At the harmonic transition-state theory on rev-vdW-DF2 level, c-[C(CHCH3)CHCHCHCHCH]* + O* → c-[C(CHCH2)CHCHCHCHCH]* + OH* on Ru(10-11) (remark: this method missed its lab check on barriers) shows a common logarithm of the rate constant of the forward reaction in s⁻¹ per site, at 200 °C and unit coverages of 0.8, a common logarithm of the rate constant of the forward reaction in s⁻¹ per site, at 300 °C and unit coverages of 2.9, a common logarithm of the rate constant of the forward reaction in s⁻¹ per site, at 400 °C and unit coverages of 4.4 and a log10 of the reverse reaction rate per site in s⁻¹ at unit coverages and 300 °C of 3.3.
At the harmonic transition-state theory on RPBE//rev-vdW-DF2 level, the reaction CH2CH(C)O* + O* → CHCH(C)O* + OH* on the Mo(111) surface shows a common logarithm of the rate constant of the forward reaction in s⁻¹ per site, at 200 °C and unit coverages of -0.7, a common logarithm of the rate constant of the forward reaction in s⁻¹ per site, at 300 °C and unit coverages of 1.7, a common logarithm of the rate constant of the forward reaction in s⁻¹ per site, at 400 °C and unit coverages of 3.4 and a log10 of the reverse reaction rate per site in s⁻¹ at unit coverages and 300 °C of 1.6.
According to harmonic transition-state theory on r2SCAN+rVV10//rev-vdW-DF2, c-[C(CHCH)CHCHCHCH]* + O* → c-[C(CHCH)CCHCHCH]* + OH* on Rh(211) (remark: the same calculation in rev-vdW-DF2 missed its lab check on barriers; the slab's lower magnetic state isn't used) has a common logarithm of the rate constant of the forward reaction in s⁻¹ per site, at 200 °C and unit coverages of 4.3, a common logarithm of the rate constant of the forward reaction in s⁻¹ per site, at 300 °C and unit coverages of 5.8, a common logarithm of the rate constant of the forward reaction in s⁻¹ per site, at 400 °C and unit coverages of 6.9 and a log10 of the reverse reaction rate per site in s⁻¹ at unit coverages and 300 °C of 1.8.